DFT results

We ran LDA on Hg6S2Se3Te in P3m1 and found that its calculated energy gap between occupied and unoccupied states is 0.000 eV.
We ran PBEsol on C substituting for N (site 6 of 6) in YAlN2 in P3m1 (5.56% C) and found that its calculated energy gap between occupied and unoccupied states is 0.029 eV.